one Cu adatom on Cu(100) with substitutional Zn at x = 0.25 in the first atomic layer was studied in r2SCAN+rVV10 (remark: the added element's arrangement is assumed), where its exchange-reaction energy with a surface atom equals -0.282 eV. Within r2SCAN+rVV10, a single Mo adatom on Mo(110) with Pb in a quarter of its top layer (remark: the adatom is metastable, as it's lower once it enters or rearranges the surface; the added element's arrangement is assumed) is found to have an exchange-reaction energy with a surface atom of -1.978 eV. a single Mo adatom on Co(0001) with Sb in a quarter of its top layer was studied in RPBE (remark: the adatom is metastable, as it's lower once it enters or rearranges the surface; the added element's arrangement is assumed), where its exchange-reaction energy with a surface atom equals -1.862 eV. one Rh adatom on Rh(111) with substitutional Pb at x = 0.25 in the first atomic layer was studied in PBEsol (remark: the added element's arrangement is assumed), where its exchange-reaction energy with a surface atom equals -1.757 eV. Within r2SCAN+rVV10, one Ir adatom on Ir(111) with substitutional Ga at x = 0.25 in the first atomic layer (remark: the added element's arrangement is assumed) is found to have an exchange-reaction energy with a surface atom of -2.005 eV. Within r2SCAN+rVV10, a single Cu adatom on a 1-ML pseudomorphic Ag overlayer on W(110) (remark: the clean slab's structure differs between functionals; the added element's arrangement is assumed) is found to have an exchange-reaction energy with a surface atom of -0.809 eV. Within r2SCAN+rVV10, a single Co adatom on Ta(110) with Sn in a quarter of its top layer (remark: functionals disagree on its spin; the added element's arrangement is assumed) is found to have an exchange-reaction energy with a surface atom of -0.718 eV. Within r2SCAN+rVV10, Pt/Al(111) (single adatom) is found to have an exchange-reaction energy with a surface atom of -0.825 eV. Within r2SCAN+rVV10, a single W adatom on a 1-ML pseudomorphic Au overlayer on Ru(0001) (remark: the adatom is metastable, as it's lower once it enters or rearranges the surface; functionals disagree on its spin; the added element's arrangement is assumed) is found to have an exchange-reaction energy with a surface atom of -4.223 eV.